3R-WS2 (space group R3m); AM05 (remark: doubtful: it includes the strain energy of another functional's geometry); ΔE (vs. R-3m phase) -295.0 meV/atom